Al on Ga's site next to a vacancy of Ga in wurtzite GaN (P63mc) (net spin 3 μB at charge 0 and 2 μB at charge -1) was studied in HISS + one-dimensional multiphonon theory with HSE06 coupling (remark: the spin is unsure; from an extrapolated curve; other routes probably dominate; such values missed their lab check badly, and real capture can be far faster), where its direct multiphonon capture cross-section at 300 K (hole capture at charge -1) equals 1e-18 cm².
A surface W atom (bonded to 10 W, and to 2 Cl of the adsorbate; 0.1 Å above the adsorbate-free surface's top heavy atom) beside the adsorbed product of the step TiCl2* → TiCl* + Cl* (earlier: TiCl4 dissociates at its bond to Cl, then the fragment gives Cl to the face) on adsorbate-free W (110) facet (surface coverage 0.88 nm⁻²) was studied in r²SCAN on r²SCAN+rVV10 geometries (remark: the product may have lower forms), where its Bader charge of W (ground state) equals 0.23 e and its Bader charge of W (with the core hole, counting its charge) equals -0.30 e.
A free-standing [110] nanowire (d = 1.16 nm) of AuAl₂ (Fm3̄m) (25 atoms per unit cell, composition Al₁₆Au₉, T = 300 K, transport along the wire axis) was studied in PBEsol on rescaled r²SCAN geometries (remark: not checked against measurements), where its ballistic conductance (Fermi level shifted by -0.2 eV) equals 9.21 G₀, its ballistic conductance (Fermi level shifted by -0.1 eV) equals 8.88 G₀, its ballistic conductance (Fermi level shifted by +0.1 eV) equals 8.96 G₀ and its ballistic conductance (Fermi level shifted by +0.2 eV) equals 8.70 G₀.
Within HSE06 on r²SCAN geometries, an O atom (bonded to 2 In and 1 Ga; 2.58 Å from the defect) at an O vacancy (charge +2; the missing O was bonded to 2 In and 1 Ga; nearest metals In at 2.1 Å, Ga at 2.2 Å, In at 2.5 Å, In at 2.9 Å and In at 3.1 Å) in amorphous In-Ga oxide (In:Ga = 1:2) (remark: such values missed their lab check; a learned potential made the glass; includes a lasting rearrangement of the glass) is found to have a quadrupole coupling C_Q of ¹⁷O of 4.86 MHz.
Within r²SCAN+rVV10, the polar Pca2₁ phase of Hf₀.₅Zr₀.₅O₂ with 3.12 cat.% Be and compensating vacancies on 1.56% of O sites (biaxially strained (0%) (111) film, single Zr₁₆Hf₁₅BeO₆₃ SQS, coherent polarization reversal by exchange of the polar and nonpolar spacer layers) is found to have a mean travel of the anions relative to the cations of 0.502 Å and an effective charge of an anion over its travel of -2.01 e.
Ga₂S₃ (monolayer, structure type α-In₂Se₃) (at -4% biaxial strain, in a form with sixfold metals and the middle anion off-centre, on the polar form's lattice) was studied in PBEsol (remark: not checked against measurements), where its energy relative to the polar form equals 51.90 meV per 5-atom cell.
A Cl atom (bonded to Hf of the surface) of reacted HCl (split into Cl (on Hf) and H (on O)) on F-terminated amorphous HfO₂ (6.7 F nm⁻²) (surface coverage 0.84 nm⁻²) was studied in HSE06 ΔSCF on r²SCAN+rVV10 geometries (remark: not checked against measurements; one small patch, and a learned potential made the glass; the surface is metastable, as it has a lower form; other products may be lower), where its core-level Cl 2p3/2 binding-energy shift (relative to Cl bonded to H in gaseous HCl) equals -4.03 eV.
Within HSE06, the Si_{Al}–Ca_{Al} complex in AlN (minimum-energy configuration at every charge state) (remark: not checked against measurements) is found to have a change in formation energy at a hydrostatic volume change of -1.5% (charge +1, Fermi level at the valence band top) of 168 meV, a change in formation energy at a hydrostatic volume change of +1.5% (charge +1, Fermi level at the valence band top) of -166 meV, a change in formation energy at -2% biaxial strain in the (001) plane (charge +1, Fermi level at the valence band top) of 217 meV, a change in formation energy at +2% biaxial strain in the (001) plane (charge +1, Fermi level at the valence band top) of -240 meV, a change in formation energy at -1% strain under uniaxial stress along [100] in the most favourable orientation (charge +1, Fermi level at the valence band top) of 20 meV and a change in formation energy at +1% strain under uniaxial stress along [100] in the most favourable orientation (charge +1, Fermi level at the valence band top) of -66 meV.
the reaction I2* → 2 I* on Al-terminated Ni2Al3(10-11) was studied in harmonic transition-state theory on optB88-vdW//rev-vdW-DF2 (remark: the same calculation in rev-vdW-DF2 missed its lab check on barriers; no saddle, as the path falls straight to the products; a reactant or product has no intact minimum), where its log10 of the backward rate constant in s⁻¹ (300 °C, per site at unit coverages) equals -11.9.
SnO2 (P42/mnm) with V on 4.17% of the Sn sites (1.1×10²¹ cm⁻³) (periodic array of neutral dopants, at the undoped r2SCAN lattice, no spin-orbit coupling) was studied in r²SCAN (remark: not checked against measurements), where its mean energy of the second-lowest majority-spin V d level in the conduction band (above the valence band edge) equals 3.99 eV, its bottom of the second-lowest majority-spin V d level in the conduction band (above the valence band edge) equals 3.71 eV, its top of the second-lowest majority-spin V d level in the conduction band (above the valence band edge) equals 4.14 eV, its filling of the second-lowest majority-spin V d level in the conduction band equals 0.0 % and its share on V of the second-lowest majority-spin V d level in the conduction band equals 47 %.
Within rev-vdW-DF2, CO/RhSi(011) (MnP-type, b < a < c setting, Si-terminated) with 3.8 Cl/nm² preadsorbed (periodic surface cell of 1.58 square nanometres) is found to have a shortest bond from adsorbate C to surface Rh of 1.96 Å and a C-O bond length within the adsorbate of 1.16 Å.
The Nb_{Sn}–Ga_{Sn} complex in tetragonal rutile SnO₂ (charge +1, spin 1/2, about Cs symmetry, nucleus: O with 1 Ga at 1.96 Å and 2 Sn at 2.09 to 2.10 Å, 2.78 Å from the atom with the most spin, mean of 2 alike) was studied in DD-PBE0 on HSE06 geometries, where its isotropic ¹⁷O hyperfine coupling a equals -3.39 MHz, its axial ¹⁷O hyperfine coupling b (A∥ = a + 2b) equals -4.92 MHz, its quadrupole coupling eQVzz/h of ¹⁷O equals 6.74 MHz and its net spin on the atom (in its Voronoi cell) equals 0.025 electrons.
gaseous ReO2F3 (name: trifluorodioxorhenium) was studied in G0W0@ωB97X-D3(BJ)//ωB97X-D3(BJ) (remark: not checked against measurements), where its binding energy of occupied level 13 (counted from the highest, with levels of like energy grouped) equals 31.2 eV, its binding energy of occupied level 14 (counted from the highest, with levels of like energy grouped) equals 37.0 eV and its binding energy of occupied level 15 (counted from the highest, with levels of like energy grouped) equals 37.7 eV.
γ-InSe (R3m) with P on 6.25% of the Se sites (1.1×10²¹ cm⁻³) (bulk layered crystal, periodic array of neutral dopants, site beside 3 In (in its layer's lower half, along z), at the undoped r2SCAN+rVV10 lattice, site symmetry 3m, no spin-orbit coupling) was studied in r²SCAN on r²SCAN+rVV10 geometries (remark: not checked against measurements; another form is close in energy, and other methods may prefer it; the mass is rough, as the band is strongly mixed), where its band velocity relative to the undoped band's (corrected for the array's band folding, at the Fermi surface) equals 0.97.
Within transition-state theory on r²SCAN+rVV10, the reaction Ta-O + HCl → Ta-Cl + H-O of one molecule with one Ta-O bond in amorphous phase of Ta₂O₅ (for one 2.01 Å Ta–O bond chosen for its low-energy transition state, attacked Ta coordinated by 5 O, leaving O by 3 Ta, Ta–O–Ta angles 100° and 141° to that bond) (remark: not checked against measurements; a learned potential made the glass; the search is unsure in glasses with a metal; the attacked bond doesn't fully break; no tunnelling or back reaction) is found to have a log10 of the rate constant in s⁻¹ (once the molecule is beside the bond, 400 °C) of 10.8, a log10 of the rate per bond in s⁻¹ (in equilibrium with the gas at 1 bar, 400 °C) of 2.7, a log10 of the rate constant in s⁻¹ (once the molecule is beside the bond, 900 °C) of 11.5 and a log10 of the rate per bond in s⁻¹ (in equilibrium with the gas at 1 bar, 900 °C) of 3.9.
Within HSE06, Pt_{Ga} in GaAs (charge -2, spin 1/2, about Cs symmetry, nucleus: As with 1 Pt at 2.42 Å and 3 Ga at 2.43 to 2.44 Å, 2.42 Å from the atom with the most spin) (remark: the isotropic part lacks core polarization; in a test radical the isotropic part was over 25% off the all-electron value) is found to have a principal ⁷⁵As hyperfine value (smallest in size) of 411 MHz, a principal ⁷⁵As hyperfine value (middle in size) of 413 MHz and a principal ⁷⁵As hyperfine value (largest in size) of 547 MHz.
Within PW6B95-D3(BJ)//ωB97X-D3(BJ), the gas-phase addition reaction of WO₂Cl₂ with HCOOH giving WO(HCOO)(OH)Cl₂ (remark: not checked against measurements; part of the path wasn't followed, so the barrier may be higher) is found to have a transition-state enthalpy at 298 K (relative to the separated reactants, singlet path, step 2 of 2) of -33.1 kJ/mol.
Within r²SCAN-D4/SMD//B3LYP-D4, Si–N bond cleavage by aqueous HF₂⁻ in the silicon nitride cluster model SiF₃-NHSiH₃ (microsolvated by 2 extra waters, 1 mol/L etchant, associative route) (remark: this method missed its lab check; in ωB97M-V/SMD it lies below a neighboring minimum, so is no barrier from that side) is found to have a Gibbs energy of the second transition state relative to the separated reactants (H transfer, 25 °C) of -15.5 kJ/mol and a Gibbs energy of the third transition state relative to the separated reactants (Si-O forms and H transfer, 25 °C) of -8.5 kJ/mol.
Helium interstitial migration in IrAl (Pm3̄m) was studied in RPBE + harmonic transition-state theory on rescaled r²SCAN geometries and vibrations (remark: not checked against measurements; the real crystal is probably full of vacancies, unlike this ideal one; most of the impurity would be trapped at vacancies, so a measured diffusivity would be lower), where its log10 of the diffusivity in m²/s (100 °C) equals -17.3, its log10 of the diffusivity in m²/s (400 °C) equals -12.3, its log10 of the diffusivity in m²/s (800 °C) equals -10.0, its activation energy of diffusion (Arrhenius slope at 400 °C) equals 0.84 eV and its log10 of the diffusion prefactor D0 in m²/s (400 °C) equals -6.0.
Within LAK on r²SCAN geometries, a Ga atom (bonded to 4 O; 3.39 Å from the defect) at an O vacancy holding two H (charge +2; as one H on metal and a hydroxyl; the missing O was bonded to 2 Ga and 1 Zn; nearest metals Ga at 1.8 Å, Zn at 2.2 Å, Ga at 2.9 Å, Zn at 3.1 Å and Ga at 3.2 Å) in amorphous Ga-Zn oxide (Ga:Zn = 1:1) (remark: such values missed their lab check; a learned potential made the glass) is found to have a quadrupole coupling C_Q of ⁷¹Ga of -19.1 MHz.
Within HSE06 on r²SCAN geometries, an H atom (neighbours Zn at 1.68 Å (which has 3 O), Zn at 1.72 Å (4 O); nearest O at 2.66 and 2.70 Å) at interstitial H (charge -1; as H on metal; nearest metals Zn at 1.7 Å, Zn at 1.7 Å, Zn at 3.1 Å, Zn at 3.1 Å and Zn at 3.3 Å) in amorphous mixed oxide of indium, gallium and zinc in the atomic proportions 1:3:6 (remark: such values missed their lab check, which had only other elements; a learned potential made the glass; usually not the lowest form at this charge; the sign means little, as η is near 1) is found to have a quadrupole coupling C_Q of ²H of 0.041 MHz and a field-gradient asymmetry η of 0.99.
the reaction Ti(CH3)Cl3* → TiCl3* + CH3* on Si-terminated C54-TiSi2(111) precovered with 8.8 CH3 per nm² (1.36 nm² cell) was studied in RPBE//rev-vdW-DF2 (remark: the surface itself rearranges; the layer rearranges into a higher form than its reference, and a lower one may exist; may include a further rebuilding of the surface; only an estimate, as no saddle converged; it binds differently on the clean surface), where its energy of the transition state less that on the clean surface, both relative to the gas equals 3.11 eV.
Within r²SCAN on HSE06 geometries, Sn on Si's site next to Zr on Si's site in α-quartz SiO2 (P3221) (charge +1, spin 1/2, about C1 symmetry, nucleus: Zr with 6 O at 1.89 to 2.74 Å, part of the defect, 2.33 Å from the atom with the most spin) (remark: the isotropic part lacks core polarization; in a test radical the isotropic part was over 25% off the all-electron value) is found to have an axial ⁹¹Zr hyperfine coupling b (A∥ = a + 2b) of 0.23 MHz.
Within HSE06 ΔSCF, an added Si atom (bonded to 3 N at 1.76 to 1.79 Å and 1 Si at 2.40 Å; 6.6 Å into the amorphous Si3N4 from the interface) at interstitial Si (charge 0; 6.6 Å into the amorphous Si3N4 from the interface) in a stack of SiO2 on Si3N4 (remark: atoms' shifts narrowly missed their lab check; one small model of the interface; includes a wider rearrangement of the stack; a bond of the stack has broken; the frozen core made Si's shifts 12% too large in test molecules) is found to have a core-level Si 2p binding-energy shift (relative to the mean line inside the amorphous Si3N4 without the defect) of -1.42 eV.